Computed values

initially bare bixbyite In2O3(111), after adsorbing 3.4 HCl per nm² (1.78 nm² cell) was studied in HSE06//r²SCAN+rVV10, where its valence band maximum of the slab relative to vacuum equals -7.77 eV and its LUMO level of the slab relative to vacuum equals -5.28 eV.
Within harmonic transition-state theory on r²SCAN+rVV10//rev-vdW-DF2, the surface reaction SiH(ads) → H(ads) + Si(ads) on W(110) (remark: the same calculation in rev-vdW-DF2 missed its lab check on barriers; the saddle is mainly another motion than the bond's breaking) is found to have a 200 °C forward rate constant, log10(k/s⁻¹) of 9.7, a 300 °C forward rate constant, log10(k/s⁻¹) of 10.3, a 400 °C forward rate constant, log10(k/s⁻¹) of 10.7 and a log10 of the backward rate constant in site⁻¹ s⁻¹ at 300 °C and unit coverages of 6.7.